Compound, Symmetry, Case, Method, Remark, Result
La₃CdO (lanthanum cadmium oxide), Pm3̄m, -, MVS, -, density of states within about 0.2 eV of the Fermi level 0.692 states/eV per atom
K₄SnPb₃Br₁₂ (potassium tin lead bromide), I4/m, -, DFT-HSE06, -, formation energy -1.36 eV per atom
VSn₃Se₈ (vanadium tin selenide), P3̄m1, (0001) in-plane biaxial strain of -1.5%, rev-vdW-DF2, -, strain normal to the (0001) plane 1.647 %
LuSeO₃F, P1̄, "(001) biaxial strain, ε_∥ = -1.5%, ε_⊥ = 0", DFT-r2SCAN, doubtful, electron effective mass 1.97 electron masses
Cd₄S₂SeTe, Pmm2, -, DFT-PBEsol, -, volume 27.9 Å³ per atom
Zn₂Cd₃S₃Se₂, Imm2, -, HSE12, -, theoretical smallest direct gap 2.303 eV
HgCd₂S₂Se, P3m1, -, Stillinger-Weber (force field), -, elastic constant C44 29.06 GPa; Poisson's ratio (Hill average) 0.268; longitudinal speed of sound in a polycrystal 4.085 km/s; transverse speed of sound in a polycrystal 2.299 km/s; elastic Debye temperature 257.4 K
SnGe₅SeTe₅, Cm, uniaxially strained by +3% along [001], DFT-r2SCAN, "doubtful: the cells may differ in a second way, such as a distortion that only some of them made, so their differences needn't come from the stated change", lattice constant a 22.44 Å; lattice constant b 4.209 Å; density 6.026 g/cm³; mean distance to the nearest neighbour 2.787 Å; shortest distance from Sn to its first shell of neighbours 2.817 Å; longest distance from Sn to its first shell of neighbours 3.349 Å
intermetallic FeCo₃Pt₂Ni₂, P4̄m2, at a pressure of 4 GPa, DFT-PBEsol, -, density of states within about 0.2 eV of the Fermi level 0.921 states/eV per atom; spin polarisation near the Fermi level -59.45 %; largest spin moment on one atom 2.848 μB
Cd₅Hg₃S₈ (cadmium mercury sulfide), P3m1, (112̄0) in-plane biaxial strain of -1.6%, DFT-PBEsol, doubtful: the gap is so narrow that the bands may be inverted, electron effective mass 0.05 electron masses
C₄H₁₂CuN₂O₄, P2₁/c, at a pressure of 2 GPa, r2SCAN+D3(BJ), doubtful: two programs disagree under rVV10, electron effective mass 4.34 electron masses
MgCuAs (magnesium copper arsenide), I4₁md, -, DFT-HSE06, -, theoretical band gap 0.00 eV
MnFe14Al, Cmmm, +1.5% uniaxial strain along [001], DFT-PBEsol, -, volume 11.0 Å³ per atom
Ca2CrP3, P-1, -3% biaxial strain in the (001) plane, DFT-HSE06, -, theoretical band gap 0.00 eV
ZrSi2, Cmcm, -, r2SCAN+rVV10, -, density of states within about 0.2 eV of the Fermi level 0.229 states/eV per atom
intermetallic MnAl, Pm3̄m, noncoplanar tetrahedral spin state, DFT-PBEsol, -, volume 12.5 Å³ per atom